Simulation summary

We ran HSE06 on Ca2CoPdN (#123) and found that its calculated VBM–CBM gap is 0.00 eV.

When Na2IrH2F8 (C2/m) is calculated with r2SCAN, the effective density of states for holes at T = 300 K is 8.2e+20 cm^-3, the valence-band separation E_v1 − E_v2 within the VBM spin channel is 0.00 eV and the splitting between the highest spin-up and highest spin-down valence states is 0.26 eV.

When La8MgAl2 (Immm) is calculated with r2SCAN, the color coordinate L* is 86, the CIE 1976 a* coordinate is -1, the CIELAB yellow-blue coordinate b* is 2 and the C* value in CIELAB color space is 2.

We ran r2SCAN+rVV10 shifted to the HSE06 gap on ordered Ga0.5Al0.5S (#15) and found that its static refractive index n(0) is 2.46, its ε_∞ is 6.05, its index of refraction n for 589 nm light is 2.64, its optical anisotropy Δn in the long-wavelength limit is 0.066, its 589 nm birefringence is 0.084 and its photon energy at which the direct absorption coefficient reaches 1 μm⁻¹ is 2.95 eV.

We ran r2SCAN on La2H4Se (R-3m) and found that its effective mass of conduction electrons within the a–b plane is 2.0 m_0 and its m_e*[001] is 0.58 m_0.

When La3IrAl3Sn2 (#189) is calculated with r2SCAN, the atomic volume is 24.8 Å^3/atom.

When C18H10F4 (P-1) is calculated with r2SCAN+rVV10, the m_e* is 4.00 m_0.

We ran r2SCAN on Co2FeGa (#123) and found that its elastic constant C11 is 276 GPa, its elastic constant C12 is 147 GPa, its elastic constant C13 is 131 GPa, its elastic constant C33 is 294 GPa, its elastic constant C44 is 128 GPa and its elastic constant C66 is 146 GPa.